A Ga atom (bonded to 4 O at 1.84 to 1.87 Å) (the lower in coupling of 2 such) in Ga2O3 (amorphous) (sample 5, generated by quenching, no defect introduced) was studied in HSE06 on r2SCAN geometries (remark: such values missed their lab check; a learned potential made the glass), where its ⁷¹Ga quadrupole coupling C_Q (eQV_zz/h) equals -13.7 MHz.
An Al atom occupying a Si lattice site in zircon-type ZrSiO4 (charge +1, spin 1, about C2 symmetry, nucleus: O with 1 Al at 1.79 Å and 2 Zr at 2.23 to 2.38 Å, with the most spin, mean of 2 alike) was studied in r2SCAN on HSE06 geometries (remark: a lower, rearranged state exists), where its ¹⁷O nuclear quadrupole coupling e²Qq/h equals -11.4 MHz and its N↑ − N↓ in the atom's Voronoi cell equals 0.703 electrons.
the product complex of the gas-phase silylation Ni(Me-amd)2 + SiH4 → Ni(Me-amd)(SiH3) + HMe-amd (singlet; HMe-amd: N,N'-dimethylacetamidine, Me-amd: N,N'-dimethylacetamidinate) was studied in ωB97X-D3(BJ), where its entropy relative to the separated reactants at 298 K and 1 bar equals -139.0 J/(mol K) and its Hirshfeld group charge Q of the atoms originating from the first reactant equals 0.10 e.
Within HSE06-D3(BJ)//r2SCAN+rVV10, the etch step (*O)3SiCl + Cl2(g) → (*O)2SiCl2 + *OCl (Cl2 breaking the Si-O back bond) on α-cristobalite SiO2(101) with a surface Cl concentration of 4.9 × 10¹⁴ atoms/cm² (1.63 nm² surface cell) (remark: not checked against measurements) is found to have an adsorption energy ΔE_ads of the unreacted species (more negative = more strongly bound) of -0.28 eV, an E_rxn (product minus isolated reactants) of 2.22 eV and an E(product) − E(separated reactants) at the best site found of 2.08 eV.
Within HSE06 on r2SCAN geometries, c-BN:Mg (F-43m) with Mg_B on 6.25% of B sites, 5.3×10²¹ cm⁻³ (periodically repeated neutral dopants, lattice constants fixed at the undoped r2SCAN values, no SOC) (remark: this method missed its lab check) is found to have a computed change in the gap between the host-like VBM and CBM on doping of -0.412 eV.
Within hybrid DFT (HSE06), In on Sn's site next to interstitial H in rutile SnO2 (P42/mnm) (charge +1, spin 1/2, about C1 symmetry, nucleus: In with 6 O at 2.06 to 2.31 Å, part of the defect, 2.3 Å from the atom with the most spin) (remark: the isotropic part lacks core polarization) is found to have a ¹¹⁵In isotropic hyperfine constant of -47.1 MHz and a ¹¹⁵In dipolar hyperfine coupling T (A∥ = A_iso + 2T) of -1.77 MHz.
Within rev-vdW-DF2, an antiparallel bilayer of HfS2 sliding from AbC AcB to AbC BaC stacking (at +2% biaxial strain, sites lettered from the bottom, anions in capitals) (remark: not checked against measurements; this method probably binds layers somewhat too strongly) is found to have an interlayer E_bind of 17.03 meV Å⁻², an energy barrier for interlayer sliding of 12.27 meV per unit cell and an areal sliding energy barrier of 1.041 meV Å⁻².
a Si dangling bond (backed by three O) with added F near the interface of nitrided SiO2 on Si0.75Ge0.25(110) strained to Si (6.1 angstroms inside the SiO2 (amorphous) from interface 1) was studied in HISS (remark: one site in one model; the site was built around H, so may be tight; a lower structure may be missing; not checked against measurements), where its defect passivation energy with a reservoir of F2 molecules and a mid-gap Fermi level in Si0.75Ge0.25 (negative for an exothermic reaction) equals -6.43 eV and its reaction energy for defect + HF → passivated defect + 1/2 H2 (negative if exothermic), Fermi level at midgap of Si0.75Ge0.25 equals -3.39 eV.
A Ga atom occupying a Mg lattice site paired with a B atom occupying a Mg lattice site in rock-salt MgO (most stable configuration of each charge state) was studied in DFT (r2SCAN) (remark: not checked against measurements), where its lowest principal value of the elastic dipole tensor for q = +2, EF = E_VBM (positive = expansive) equals -0.1 eV, its second-largest principal value of the elastic dipole tensor Pij at q = +2 with the Fermi level at the valence band edge (positive sign for expansion) equals 1.7 eV and its P_max(q = +2, EF = E_VBM), largest eigenvalue of the elastic dipole tensor (positive = expansion) equals 7.6 eV.
The etch step *GeCl2 + HCl(g) → *GeCl2-Cl + H (on 1 O) (HCl splitting its H-Cl bond; once the site has reacted with 2 HCl) on bare (110)-oriented rutile GeO2 surface (1.07 nm² surface cell) was studied in rev-vdW-DF2//r2SCAN+rVV10 (remark: not checked against measurements; other bonds change too; sensitive to the slab's thickness), where its Ea,rev equals 1.19 eV.
Within HSE06 ΔSCF, an N atom (bonded to 4 Ga at 1.94 to 1.99 Å; 3.1 Å from the defect's centre; 6.0 Å into the GaN from the interface at the N face (000-1) of GaN) at an N vacancy (charge 0; spin moment 1 μB; 6.0 Å into the GaN from the interface at the N face (000-1) of GaN) in a stack of Si3N4 on the polar faces of GaN (remark: atoms' shifts narrowly missed their lab check; one small model of the interface; the mean of any spin-split line) is found to have a N 1s chemical shift relative to the same atom in the absence of the defect of 0.00 eV.
AlP (F-43m) at a substitutional Sn doping level of 3.8×10²⁰ cm⁻³ (Al-site dopant fraction x = 1.56%) (periodically repeated neutral dopants, lattice constants fixed at the undoped r2SCAN values, no SOC) was studied in DFT (r2SCAN) (remark: not checked against measurements), where its EF − EC (undoped host with the same number of electrons in jellium) equals 0.234 eV.
Cr adatom defect on a suspended 1T-SnS2 monolayer was studied in hybrid DFT (HSE06) (remark: a further charge may be stable), where its upper end of the range of stable charges equals 2 e and its minimum stable charge state equals 0.00 e.
Sn adatom on bare TiN(111), Ti-terminated was studied in transition-state theory on rev-vdW-DF2 (remark: the same calculation in r2SCAN+rVV10 missed its lab check on barriers; the program warned about an electronic state), where its site-to-site jump frequency per path along the easiest direction at 25 °C equals 1.3e+10 s⁻¹ and its site-to-site jump frequency per path along the easiest direction at 100 °C equals 3.4e+10 s⁻¹.
An O atom (bonded to 3 In; 2.35 Å from the defect) at interstitial H (charge +1; as a hydroxyl; nearest metals Zn at 2.3 Å, In at 2.4 Å, In at 2.4 Å, In at 2.6 Å and In at 3.7 Å) in amorphous In-Zn oxide (In:Zn = 5:1) was studied in DFT (r2SCAN) (remark: such values missed their lab check; a learned potential made the glass), where its nuclear quadrupole coupling constant C_Q of ¹⁷O equals 4.47 MHz and its electric field gradient asymmetry parameter equals 0.37.
Within harmonic transition-state theory on RPBE//rev-vdW-DF2, MoO2Br2* ⟶ MoO2Br* + Br* on a 7.4 nm⁻² Br-precovered, Si-terminated Mo3Si(110) surface (surface cell area 1.35 nm²) (remark: only an estimate, as no saddle converged; may be too fast, as any rise to the separated fragments isn't counted) is found to have a log10 of the probability of reaction per impinging gas molecule at 300 °C, provided the layer does not block it of -41.1.
the loss of one H atom from adsorbed H2O to the Mo(110) surface, leaving OH* and H*, at a N(CH3)2 precoverage of 4.5 per nm² (surface cell area 1.12 nm²) was studied in RPBE//rev-vdW-DF2 (remark: the layer rearranges into a higher form than its reference, and a lower one may exist; it binds differently on the clean surface), where its TS energy shift, covered minus clean surface, gas-referenced equals 0.55 eV.
the aqueous conversion of [Mn(C2H3O2)(OH)(H2O)4] (distorted octahedral, sextet, ligand bound by 1 carboxyl O) to [Mn(C2H3O2)(OH)(H2O)2] (trigonal bipyramidal, sextet, ligand bound by 2 carboxyl O) (balanced by liquid water; ligand, in any protonation state: acetate) was studied in PBE0-D3(BJ)/SMD//B3LYP-D4 with no outer waters (remark: not checked against measurements), where its ΔG°(25 °C) equals -10.9 kJ/mol.
An Y atom occupying a Hf lattice site paired with a F atom occupying an O lattice site in monoclinic HfO2 (most stable configuration of each charge state) was studied in HSEsol (remark: not checked against measurements), where its relaxation volume for q = -1, EF at the VBM equals 10.5 Å³ and its relaxation volume of the defect with charge -1, electron chemical potential at the CBM equals 8.7 Å³.
Within harmonic transition-state theory on optB88-vdW//rev-vdW-DF2, the reaction Ir(EtCp)(CO)2* → Ir(EtCp)(CO)* + CO* on Ir(111) precovered with 1.9 (EtCp) per nm² (1.61 nm² cell) (remark: the same calculation in rev-vdW-DF2 missed its lab check on clean surfaces' barriers; may be too fast, as any rise to the separated fragments isn't counted) is found to have a log10 of the probability of reaction per impinging gas molecule at 300 °C, provided the layer does not block it of 0.0.
An O atom occupying a Te lattice site in α-GeTe was studied in hybrid DFT (HSE06), where its dNN(O–Ge) at q = -3 equals 1.87 angstrom and its displacement of O from the lattice site in charge state -3 equals 1.12 angstrom.
the reaction SiCl4* → SiCl3* + Cl* on Si-terminated NbSi2(10-12) precovered with 6.5 CH3 per nm² (1.53 nm² cell) was studied in harmonic transition-state theory on r2SCAN+rVV10//rev-vdW-DF2 (remark: the same calculation in rev-vdW-DF2 missed its lab check on clean surfaces' barriers; the surface itself rearranges; the barrier may be too high, as the path starts above the reactants' lowest state; may include a further rebuilding of the surface; the barrier may be too low, as DFT didn't follow the whole path; may be too fast, as any rise to the separated fragments isn't counted), where its log10 k_fwd (s⁻¹) at 200 °C equals -4.4, its log10 k_fwd (s⁻¹) at 300 °C equals -1.2 and its log10 k_fwd (s⁻¹) at 400 °C equals 0.9.
GaAs(110) (initially clean) + 2.2 HBr(ads) per nm² (1.35 nm² surface cell) was studied in r2SCAN+rVV10, where its avg. Bader partial charge prior to modification, surface Ga binding 1 added Br equals 0.68 e, its mean QTAIM (Bader) atomic charge of surface Ga in the modified surface, 1 added Br attached equals 0.94 e, its mean Ga–As back-bond length before modification, for back bonds that stay intact, surface Ga bonded to 1 of the added Br equals 2.416 angstrom and its post-modification average Ga–As back-bond distance (unbroken bonds) at surface Ga sites with 1 added Br equals 2.455 angstrom.
Within HSE06 on r2SCAN geometries, an O atom (bonded to 1 In and 2 Ga; 3.57 Å from the defect) at an O vacancy holding two H (charge 0; as two H on metals; the missing O was bonded to 2 In and 1 Ga; nearest metals Ga at 1.7 Å, In at 2.2 Å, In at 2.2 Å, In at 3.6 Å and Ga at 3.7 Å) in a-In-Ga-O (cation ratio In:Ga = 1:1) (remark: such values missed their lab check; a learned potential made the glass) is found to have a nuclear quadrupole coupling constant C_Q of ¹⁷O of 5.38 MHz.